First-principles data

When a neutral C vacancy in ScNbC2 in R-3m, #166 (28-atom supercell under -0.5% (0001) biaxial strain ({111} of the parent cubic lattice)) is calculated with rev-vdW-DF2, the density of electronic states g(E) within roughly 0.4 eV on either side of the Fermi level is 0.241 states/eV per atom.